DFT results

Ge2SbAlTe5 in No. 156, P on the Te site (next to 6 Ge), 1/20 substitution by rev-vdW-DF2 -> calculated energy gap between occupied and unoccupied states 0.000 eV
rhombohedral Sb2Se3 in No. 166, I on the Se site (6-fold site), 1/21 substitution by DFT-LDA -> calculated energy gap between occupied and unoccupied states 0.000 eV